Calculated properties

| compound | symmetry | system | theory | remark | result |
|---|---|---|---|---|---|
| hexagonal antiperovskite Ba3SbN | - | N self-interstitial (N_i) | r2SCAN+rVV10 with HSE06 band edges | - | number of unpaired electrons in the +2 charge state 1; number of unpaired electrons in the 0 charge state 1; number of unpaired electrons in the -1 charge state 0.00 |
| ZnInGaO4 | Cmcm | Zn vacancy | DD-RSH-CAM | - | E(2+/1+) - E_VBM 0.98 eV; E_CBM - E(2+/1+) 3.10 eV; E(1+/0) - E_VBM 1.25 eV; E_CBM - E(1+/0) 2.83 eV; E(0/1−) - E_VBM 2.49 eV; E_CBM - E(0/1−) 1.58 eV |
| Ru2MnAl (110) surface | Fm-3m | outermost layer Ru2MnAl, subsurface Ru2MnAl | r²SCAN | - | vertical relaxation of surface aluminum (negative towards the centre of the slab) 0.03 Å; vertical relaxation of surface manganese (negative towards the centre of the slab) 0.03 Å; vertical relaxation of surface ruthenium (negative towards the centre of the slab) -0.07 Å |
| CaCuF4 | I4/mcm | neutral F vacancy (V_F), fluorine chemical potential at its upper limit | r²SCAN | - | unrelaxed E_form 4.84 eV |
| EuGe2-type CaSi2 (01-11) surface | - | outermost layer Si, subsurface Ca | r²SCAN | - | tensile surface stress τ averaged over in-plane directions 1.4 N/m |
| η-Mn3N2 | I4/mmm | - | r²SCAN | - | net magnetic moment μ 0.00 μB per atom |
| Li2TaNbO6 | R3 | W-for-Ta substitution (W_Ta) | HSE06 | - | emission linewidth at 300 K for hole capture by the 0 charge state 0.73 eV |
| CrCl2 (110) surface | Pnnm | outermost layer Cl, subsurface Cl and 2 Cr, from the bulk band edges | HSE06 | - | ionization potential 7.15 eV |
| SrLa3MgAlO8 | Amm2 | (110) surface, ending in SrLa3MgAlO8 over SrLa3MgAlO8, from the bulk band edges | r²SCAN | - | electron affinity 1.25 eV |
| MgTiZn2 (100) surface | P4/mmm | outermost layer TiZn, subsurface MgZn and, on the other side, outermost layer MgZn, subsurface TiZn | r²SCAN | - | average surface formation energy 1.47 J m⁻²; directionally averaged mean tensile surface stress f 1.4 N/m |
| CaCuP | P63/mmc | Cu on Ca's site | r2SCAN with HSE06 band edges | - | E(0/1−) - E_VBM 0.01 eV; E_CBM - E(0/1−) 0.40 eV |
| CuAu-ordered InAlAs2 | - | Fe-for-In substitution (Fe_In), at the chemical potential limit most favorable to the defect | r2SCAN+rVV10 with HSE06 band edges | - | formation energy (E_F = E_g/2) 1.05 eV |
| Ba2SiS4 (001) surface | Pnma | outermost layer Ba, subsurface 2 S, BaS2, Si, Si and BaS | r2SCAN+rVV10 | - | vertical relaxation of surface barium (negative towards the centre of the slab) -0.16 Å |
| Sr2CuFeO3S (101) surface | P4/nmm | outermost layer O, subsurface Fe | r²SCAN | - | vertical relaxation of surface oxygen (negative towards the centre of the slab) 0.05 Å |
| Ge2As2Te5 (0001) surface | P-3m1 | outermost layer Te, subsurface As | r2SCAN+rVV10 | - | γ_surf 0.17 J m⁻² |
| Co2Si3 (001) surface | P-4c2 | outermost layer half a layer of CoSi2, subsurface Co | r²SCAN | - | magnetization integrated within the sphere around each topmost Co atom 0.04 Bohr magnetons |
| Co2MnGe0.75Sn0.25 | Fm-3m | randomly substituted solid solution | r²SCAN | - | volume 11.9 Å³/atom |
| half-Heusler TaCoSn | F-43m | B on Sn's site, in the growth that favours it most | r2SCAN with HSE06 band edges | further charges may be stable | formation energy (E_F = E_g/2) 3.52 eV |
| Ti2Ni (111) surface | Fd-3m | outermost layer 3 Ti, subsurface Ni and, on the other side, outermost layer Ni, subsurface 3 Ti | r²SCAN | - | average surface formation energy 2.15 J m⁻²; directionally averaged mean tensile surface stress f 1.5 N/m |
| GaS | P-6m2 | As-for-S substitution (As_S), 2i site at (2/3, 1/3, 0.15), under the growth conditions most favorable for the defect | r2SCAN+rVV10 with HSE06 band edges | - | formation energy (E_F = E_g/2) 0.72 eV |
| YCuSe2 | P2/m | Se vacancy (V_Se), 2n site at (0.26, 0.5, 0.17) | r2SCAN with HSE06 band edges | - | emission linewidth at 300 K for hole capture by the +1 charge state 0.35 eV |
| MgZnSn2As4 | I-4 | Mg vacancy (V_Mg) | r2SCAN+rVV10 with HSE06 band edges | further charges may be stable | E(1+/2−) - E_VBM 0.38 eV; E_CBM - E(1+/2−) 0.59 eV |
| Y5ScN6 | C2/m | Sc-on-Y antisite (Sc_Y), 4h site at (0, 0.17, 0.5), under the most favorable growth conditions for the defect | r2SCAN with HSE06 band edges | - | formation energy (E_F = E_g/2) 0.36 eV |
| InIBr4 | C2/c | - | r2SCAN+rVV10 | - | calculated spin-orbit-corrected direct band-gap energy 2.31 eV |
| beta-HfNBr | - | - | r2SCAN+rVV10 | - | formation energy relative to the convex hull 0.0 meV per atom; cohesive energy per atom 6.27 eV atom⁻¹; crystal density 8.23 g cm⁻³; SOC-corrected formation energy -1.941 eV atom⁻¹ |
| chalcopyrite BeSiAs2 | - | As self-interstitial (As_i) | r2SCAN with HSE06 band edges | further charges may be stable | E(1+/1−) - E_VBM 0.92 eV; E_CBM - E(1+/1−) 0.73 eV |
| SrZnSb0.767As0.233F | P4/nmm | randomly substituted solid solution | HSE06 | - | calculated bowing parameter b of the energy gap 0.10 eV |
| monoclinic ZrO2 | P21/c | Cl on O's site next to interstitial F | HSE06 | - | net spin moment at charge +2 0 Bohr magnetons; net spin moment at charge 0 0 Bohr magnetons; net spin moment at charge -1 1 Bohr magnetons |
| Sr5Bi2O2 (101) surface | P4/mmm | outermost layer half a layer of Bi, subsurface Sr | r2SCAN+rVV10 | - | occupied surface-state level above the bulk VBM 0.11 eV; empty surface state depth below E_C 0.15 eV; tensile surface stress τ averaged over in-plane directions 0.7 N/m |
| Lu2Ti4O11 | C2/c | O vacancy (V_O), 8f site at (0.13, 0.2, 0.95), most favorable growth conditions for the defect | r2SCAN with HSE06 band edges | further charges may be stable | formation energy in the +2 charge state with the Fermi level at the valence band maximum -5.37 eV; formation energy in the +1 charge state with the Fermi level at the valence band maximum -1.78 eV; formation energy in the 0 charge state with the Fermi level at the valence band maximum 2.08 eV |
| RuAl6 (110) surface | Cmcm | outermost layer Al, subsurface 2 Al | r²SCAN | - | tensile surface stress τ averaged over in-plane directions 2.2 N/m |
| SrRuO3 (100) surface | Cm | outermost layer 2 O, subsurface Ru, from the bulk band edges | r²SCAN | - | electron affinity 4.80 eV |